We ran r2SCAN on a (105) slab of Mg2Ag intermetallic (I4/mmm) and found that its vacuum work function is 3.64 eV.
When MnCoAl5 intermetallic (Cmcm) is calculated with r2SCAN, the largest atom-resolved magnetic moment is 2.47 μB, the saturation magnetization is 0.00 T, the abs((N_↑ − N_↓)/(N_↑ + N_↓)) at EF is 0.00 % and the ferromagnetic stabilization energy relative to the lowest competing magnetic order is -14 meV per magnetic atom.
We ran Boltzmann equation in r2SCAN+U on AgNiF5 (C2/c) (remark: without scattering by spins) and found that its r2SCAN+U anisotropy ratio (max/min) of the lattice thermal conductivity at room temperature is 1.95, its r2SCAN+U phonon thermal conductivity at room temperature in the direction of poorest heat conduction is 1.36 W m-1 K-1 and its Tr(κph)/3 at room temperature from the phonon Boltzmann equation at the r2SCAN+U level is 2.21 W m-1 K-1.
We ran r2SCAN, harmonic on KAu3Cd4 (P4/mmm) and found that its square root of the one-axis MSD of gold atoms at 298 K calculated with the r²SCAN functional is 0.138 Å.
We ran r2SCAN+rVV10 on Al2GeS(102) surface (I-42d) and found that its surface energy γ is 0.94 J m⁻².
We ran r2SCAN on BaW4O12 (Im-3m) and found that its B0 is 242 GPa.
We ran r2SCAN+rVV10 on Ba2S2Se2Sn (Ama2) and found that its ρ is 4.66 g/cm^3, its decomposition energy (negative if stable) is -11 meV per atom and its atomization energy per atom is 4.44 eV per atom.
We ran AMSET without the carriers' screening of phonons (r2SCAN's bands fitted to HSE06's, with spin-orbit coupling) on CdAlON (Pmc21) and found that its polar optical phonon (POP) fraction of intrinsic hole scattering at room temperature is 68 %, its AMSET p-type PF_best/PF_worst at room temperature and the optimal doping for the best axis is 3.3, its p-type PF_max (AMSET, best axis, 300 K) is 7.8 μW/(cm K²), its σ (p = 10¹⁹ cm⁻³, 300 K, AMSET) is 20 S/cm and its AMSET-calculated mobility at room temperature for a hole concentration of 10¹⁹ cm⁻³ is 12 cm²/Vs.
When CaGeSe2 (Pm) is calculated with r2SCAN+rVV10, quasi-harmonic to first order, the constant-volume thermal pressure coefficient at room temperature from the r2SCAN functional is 1.53 MPa/K and the mode-averaged Grüneisen parameter at room temperature calculated with the r²SCAN functional is 0.97.
We ran Boltzmann equation in r2SCAN+rVV10 on the yttrium bismuth telluride YBiTe3 (R3m) and found that its Wigner coherence term as a fraction of the total lattice thermal conductivity at room temperature (r2SCAN, Boltzmann transport) is 1.93 %, its lattice thermal conductivity anisotropy ratio κ_max/κ_min at room temperature (BTE, r2SCAN) is 3.04, its lattice thermal conductivity along the least conductive direction at room temperature (dispersion-corrected r2SCAN) is 0.945 W m-1 K-1, its mean relative phonon linewidth at room temperature (dispersion-corrected r2SCAN) is 1.5 % and its Tr(κL)/3 at room temperature from DFT (r2SCAN) and the Boltzmann transport equation is 2.23 W m-1 K-1.
We ran HSE06 on the scandium indium oxide ScInO3 (R-3) and found that its calculated band gap Eg is 4.92 eV.
We ran r2SCAN on CaCu3Zn2 intermetallic (P6/mmm) and found that its maximum phonon frequency ω_max at the Gamma point (no NAC) is 246 cm^-1, its lowest optical phonon frequency is 67 cm^-1 and its frequency of Ca vibrating in phase with its periodic images is 168 cm^-1.
We ran HSE06 on ferropseudobrookite (FeO5Ti2) (remark: without scattering by spins) and found that its lattice thermal conductivity along the a axis at room temperature from the Boltzmann transport equation with HSE06 is 7.96 W m-1 K-1, its b-axis lattice thermal conductivity at room temperature (HSE06, phonon BTE) is 6.96 W m-1 K-1, its lattice thermal conductivity along the c axis at room temperature (BTE, HSE06) is 6.82 W m-1 K-1, its Tr(κL)/3 of the isotope-pure crystal at room temperature from the phonon Boltzmann equation with HSE06 is 7.26 W m-1 K-1 and its largest eigenvalue of the κl tensor at room temperature (HSE06 + BTE) is 7.96 W m-1 K-1.
We ran r2SCAN on a (131) slab of MnPd6Zn5 intermetallic (Cmmm) and found that its vacuum work function is 4.23 eV.
When a (1-10) slab of fingerite (Cu11O26V6) is calculated with r2SCAN+U, the ionization potential is 6.83 eV.
When La2TeBr2 (R-3m) is calculated with r2SCAN+rVV10, the net transport spin polarization along the majority-spin direction is 0.00 %, the Fermi velocity (RMS average) is 5.22 10⁵ m/s, the min. plasma freq. over all directions is 0.18 eV, the resistivity–mean free path product is 30.8 10⁻¹⁶ Ω m², the ρ × λ (best axis) is 20.7 10⁻¹⁶ Ω m² and the a-axis plasma energy ħω_p is 3.70 eV.
When the zinc beryllium telluride ZnBeTe2 (I-42d) (bands: hse06, direction: fastest, kelvin: 300, field: 100, length: 50, deformation: 0.5) is calculated with ensemble Monte Carlo (on r2SCAN's valleys corrected by HSE06, with an input set by hand) (remark: with an input chosen by hand, with couplings borrowed from higher states), the electron vd,max is 1.18 10⁷ cm/s, the applied field needed to bring electrons to 90% of their highest drift velocity is 37 kV/cm, the drop in electron drift velocity from its peak to its value at twice the peak field is 9 %, the electron drift velocity vd at E = 100 kV/cm is 1.12 10⁷ cm/s, the electron ⟨E⟩ at 100 kV/cm is 0.366 eV and the average electron velocity over the first 50 nm at 100 kV/cm is 1.56 10⁷ cm/s.
When the lithium barium tantalum nitride Li3Ba2TaN4 (C2/c) is calculated with r2SCAN, the total magnetic moment per atom is 0.00 μ_B/atom.
When monoclinic Cu2SiS3 (Cc) is calculated with r2SCAN, the κph,a (300 K, r2SCAN BTE) is 4.90 W m-1 K-1, the phonon thermal conductivity along b at room temperature from r²SCAN Boltzmann transport calculations is 4.23 W m-1 K-1, the c-axis lattice thermal conductivity at room temperature from the Boltzmann transport equation with r2SCAN is 4.70 W m-1 K-1, the κ-weighted median phonon MFP (r2SCAN, BTE, 300 K) is 122.5 nm, the average lattice thermal conductivity κL at room temperature without isotope scattering (Boltzmann transport equation, r2SCAN) is 4.56 W m-1 K-1 and the four-phonon scattering fraction for heat-carrying modes at room temperature from the Boltzmann transport equation with r2SCAN is 13.2 %. When it is measured, the thermal conductivity is 1.2 W/(m K) (low-temperature allotrope, polycrystal, 298 K).
We ran Boltzmann equation in r2SCAN on wolframite-type MgWO4 (P2/c) and found that its Wigner coherence term as a fraction of the total lattice thermal conductivity at room temperature (r2SCAN, Boltzmann transport) is 4.55 %, its lattice thermal conductivity anisotropy ratio κ_max/κ_min at room temperature (BTE, r2SCAN) is 1.95, its minimum principal component of κph(300 K) from the BTE at the r²SCAN level is 5.27 W m-1 K-1, its mean ratio of phonon line width to phonon frequency at room temperature (DFT-BTE, r2SCAN) is 1.60 % and its r2SCAN direction-averaged lattice thermal conductivity κL at room temperature is 7.4 W m-1 K-1.
We ran r2SCAN on NaCl-type LaTe and found that its mean interband contribution to Im ε between 800 and 2500 nm is 2.7, its spectrally averaged (700–1350 nm) volume-normalised absorption of a small nanosphere in water is 22.7 μm² per μm³ and its spectrally averaged (400–700 nm) volume-normalised absorption of a small nanosphere in water is 20.2 μm² per μm³.
When Cd4S2SeTe (I-42m) is calculated with AMSET without the carriers' screening of phonons (r2SCAN's bands fitted to HSE06's, with spin-orbit coupling), the AMSET-calculated electron mobility μe at room temperature is 359 cm²/Vs, the maximum n-type power factor at room temperature (AMSET) is 2.5 μW/(cm K²), the n-type Seebeck coefficient S (10¹⁹ cm⁻³, 300 K, AMSET) is -91 μV/K, the peak n-type ZT at room temperature with an assumed lattice thermal conductivity is 0.07, the electron drift mobility along the second-best axis at room temperature from AMSET is 345 cm²/Vs and the Fröhlich scattering rate for electrons in the pristine material at room temperature is 32.6 per ps.
When the strontium manganese oxide Sr2Mn2O5 (Pbam) is calculated with r2SCAN+U, the calculated minimum vertical gap between the valence and conduction bands is 1.97 eV.
When Mn5Ni8Sn3 intermetallic (R-3m) is calculated with r2SCAN, the largest atom-resolved magnetic moment is 3.82 μB, the saturation magnetization is 1.25 T, the abs((N_↑ − N_↓)/(N_↑ + N_↓)) at EF is 34 % and the ferromagnetic stabilization energy relative to the lowest competing magnetic order is 10 meV per magnetic atom.
When a (131) slab of yttrium phosphide Y6P5 (C2/m) is calculated with r2SCAN, the surface energy γ is 0.84 J m⁻².
When a (110) slab of praseodymium iron boride PrFe4B4 (P4_2/n) is calculated with r2SCAN, the vacuum work function is 2.47 eV.
When the gallium aluminum telluride Ga2AlTe3 (C2/m) is calculated with HSE06+D3, the lattice thermal conductivity along the a axis at room temperature from the Boltzmann transport equation with HSE06 is 2.35 W m-1 K-1, the b-axis lattice thermal conductivity at room temperature (HSE06, phonon BTE) is 8.43 W m-1 K-1, the lattice thermal conductivity along the c axis at room temperature (BTE, HSE06) is 2.73 W m-1 K-1, the HSE06-BTE ratio of four-phonon to total scattering for heat-conducting modes at room temperature is 9.4 %, the largest eigenvalue of the κl tensor at room temperature (HSE06 + BTE) is 8.43 W m-1 K-1 and the Λ50 at room temperature (phonon BTE, HSE06) is 43.9 nm.
When the lanthanum vanadium nitride LaVN3 (C2/m) (temperature: 300, grain: 20) is calculated with r2SCAN, the c-axis lattice thermal conductivity at room temperature from the Boltzmann transport equation with r2SCAN is 1.78 W m-1 K-1.
We ran r2SCAN+rVV10 on Mg2SSe (P-4m2) and found that its maximum electromechanical coupling coefficient k_t² is 2.0 %, its largest d33 over all crystal orientations is 5.9 pC/N, its maximum longitudinal piezoelectric stress coefficient is 0.33 C/m2, its maximum e31,f is 0.30 C/m2, its maximum longitudinal piezoelectric voltage coefficient is 97.9 mV m/N and its largest ratio of the squared effective piezoelectric coefficient e31,f to the absolute permittivity is 1.5 GPa.
When Zr4Cu3 intermetallic (I4/mmm) is calculated with r2SCAN, the B0 is 119 GPa.
We ran AMSET without the carriers' screening of phonons (r2SCAN's bands fitted to HSE06's, with spin-orbit coupling) on the yttrium scandium nitride Y2ScN3 (P-3m1) and found that its ratio of POP to total scattering rate for electrons in the pristine crystal at T = 900 K is 98 %, its n-type power factor anisotropy at 900 K (AMSET, best-axis peak over worst-axis value at the same doping) is 1.1, its AMSET power factor at 900 K and optimal electron doping along the most favourable axis is 22.3 μW/(cm K²), its electrical conductivity at an electron concentration of 10¹⁹ cm⁻³ and 900 K (AMSET) is 60 S/cm and its electron mobility at n = 10¹⁹ cm⁻³ and 900 K (AMSET) is 38 cm²/Vs.
We ran r2SCAN+rVV10 on Mg3CdS4 (P-43m) and found that its volume per atom is 23.1 Å³/atom.